When VWSe2Te2 (P3m1, no. 156) is calculated with PBEsol+SOC, the density of states N(E) averaged over approximately E_F ± 0.2 eV is 0.248 states/eV per atom, the largest local spin magnetic moment μ_spin is 0.813 Bohr magnetons and the max. abs. orbital moment on a single atom is 0.001 Bohr magnetons.

When TiPd7 (I4/mmm, no. 139) ((100)-plane biaxial strain: +2.4%, cell clamped out of plane) is calculated with GGA-PBEsol, the density of states N(E) averaged over approximately E_F ± 0.2 eV is 0.898 states/eV per atom, the strain energy is 20.80 meV atom⁻¹ and the avg. in-plane stress (+ = tension) is 9.015 GPa.

When Ti2N (Pnnm) (on the lattice of Hf2N) is calculated with r²SCAN, the density of states N(E) averaged over approximately E_F ± 0.2 eV is 0.583 states/eV per atom.

When Fe7Al2 (P-3m1, no. 164) (+1.2% biaxial strain parallel to (0001)) is calculated with GGA-PBEsol, the density of states N(E) averaged over approximately E_F ± 0.2 eV is 0.851 states/eV per atom, the spin polarization near the Fermi level is -17.72 %, the largest local spin magnetic moment μ_spin is 2.365 Bohr magnetons, the strain energy is 3.616 meV atom⁻¹ and the avg. in-plane stress (+ = tension) is 4.412 GPa.

We ran r²SCAN on ordered PtSi0.25Ge0.75 (Cm, no. 8) and found that its density of states N(E) averaged over approximately E_F ± 0.2 eV is 0.332 states/eV per atom.

When Au4AgSn3 (Pmm2, no. 25) (+1% axial strain in the [001] direction) is calculated with optB88-vdW (remark: doubtful: it relaxed to a cell whose proportions differ from the given one's by over 8%), the density of states N(E) averaged over approximately E_F ± 0.2 eV is 0.380 states/eV per atom, the strain energy is 0.162 meV atom⁻¹ and the axial stress under uniaxial loading (tensile positive) is 0.094 GPa.

When Hf3TaCN3 (P4/mmm, no. 123) is calculated with GGA-PBEsol, the density of states N(E) averaged over approximately E_F ± 0.2 eV is 0.301 states/eV per atom, the G_VRH is 185.3 GPa, the VRH Young's modulus is 459.5 GPa, the stiffness matrix element C11 is 543.9 GPa, the stiffness matrix element C12 is 250.9 GPa and the stiffness matrix element C13 is 104.9 GPa.

We ran HSE12 on ordered W0.5Mo0.5Rh (Cmmm, no. 65) and found that its density of states N(E) averaged over approximately E_F ± 0.2 eV is 0.393 states/eV per atom.

When Fe2CoIr6 (P-31m, no. 162) (+4.5% biaxial strain parallel to (0001)) is calculated with GGA-PBEsol, the density of states N(E) averaged over approximately E_F ± 0.2 eV is 1.067 states/eV per atom, the spin polarization near the Fermi level is -10.51 %, the largest local spin magnetic moment μ_spin is 2.697 Bohr magnetons, the strain energy is 101.5 meV atom⁻¹ and the avg. in-plane stress (+ = tension) is 24.36 GPa.

When Zr2Pd4ZnAl (P-3m1, no. 164) is calculated with GGA-PBEsol, the density of states N(E) averaged over approximately E_F ± 0.2 eV is 0.646 states/eV per atom, the G_VRH is 50.93 GPa, the VRH Young's modulus is 138.1 GPa, the stiffness matrix element C11 is 235.3 GPa, the stiffness matrix element C12 is 133.9 GPa and the stiffness matrix element C13 is 109.9 GPa.

When Nb2AuC (R-3m, no. 166) is calculated with GGA-PBEsol, the density of states N(E) averaged over approximately E_F ± 0.2 eV is 0.491 states/eV per atom, the average Fermi velocity is 4.860 10⁵ m/s, the G_VRH is 91.56 GPa, the VRH Young's modulus is 239.9 GPa, the stiffness matrix element C11 is 352.4 GPa and the stiffness matrix element C12 is 117.3 GPa.

When MgYAu2Zn2 (P-3m1) is calculated with mBEEF, the density of states N(E) averaged over approximately E_F ± 0.2 eV is 0.404 states/eV per atom.

When V2MoS5Te (P3m1, no. 156) is calculated with HSE06+D3(BJ), the density of states N(E) averaged over approximately E_F ± 0.2 eV is 0.086 states/eV per atom, the spin polarization near the Fermi level is 17.53 % and the largest local spin magnetic moment μ_spin is 1.270 Bohr magnetons.

When rutile RuO2 is calculated with revTPSS, the density of states N(E) averaged over approximately E_F ± 0.2 eV is 0.548 states/eV per atom.

When LuCuSi (P63mc) (+1% biaxial strain in the (0001) plane) is calculated with r2SCAN+SOC, the density of states N(E) averaged over approximately E_F ± 0.2 eV is 0.152 states/eV per atom, the strain energy is 1.818 meV atom⁻¹ and the avg. in-plane stress (+ = tension) is 1.800 GPa.

When SrMgZnGa2 (I-4m2, no. 119) is calculated with HSE, the density of states N(E) averaged over approximately E_F ± 0.2 eV is 0.353 states/eV per atom.

When TiPdNiAu (I-4m2, no. 119) is calculated with optPBE-vdW, the density of states N(E) averaged over approximately E_F ± 0.2 eV is 0.424 states/eV per atom, the average Fermi velocity is 4.214 10⁵ m/s, the Drude plasma energy ħω_p averaged over directions is 4.008 eV, the intraband plasma energy for polarisation parallel to the basal plane is 3.909 eV, the Drude plasma energy ħω_p along the c axis is 4.199 eV and the ρ × λ (directional average) is 14.81 10⁻¹⁶ Ω m².

When Pt2CuIn (Pmmm, no. 47) is calculated with HISS+SOC, the density of states N(E) averaged over approximately E_F ± 0.2 eV is 0.206 states/eV per atom and the average Fermi velocity is 11.01 10⁵ m/s.

When Ni2In2Ge (P-3m1, no. 164) is calculated with DFT-LDA, the density of states N(E) averaged over approximately E_F ± 0.2 eV is 0.386 states/eV per atom.

When Sc2AsTe (P63/mmc) (-1% biaxial strain in the (0001) plane) is calculated with GGA-PBEsol, the density of states N(E) averaged over approximately E_F ± 0.2 eV is 0.508 states/eV per atom, the strain energy is 1.789 meV atom⁻¹ and the avg. in-plane stress (+ = tension) is -1.369 GPa.

When LaCuNiGe2 (I-4m2, no. 119) (in the unit cell of LaCuAuGe2) is calculated with HSE, the density of states N(E) averaged over approximately E_F ± 0.2 eV is 0.369 states/eV per atom.

We ran GGA-PBEsol on Ni3Al2Sn (P-3m1, no. 164) and found that its density of states N(E) averaged over approximately E_F ± 0.2 eV is 0.320 states/eV per atom, its G_VRH is 49.47 GPa, its VRH Young's modulus is 134.6 GPa, its stiffness matrix element C11 is 262.0 GPa, its stiffness matrix element C12 is 121.3 GPa and its stiffness matrix element C13 is 117.0 GPa.

When Sc2FeCuCo4C2 (I4/mmm, no. 139) is calculated with vdW-DF3-opt1, the density of states N(E) averaged over approximately E_F ± 0.2 eV is 0.588 states/eV per atom.

When Pt3Au2 (P-3m1, no. 164) is calculated with HSE, the density of states N(E) averaged over approximately E_F ± 0.2 eV is 0.673 states/eV per atom.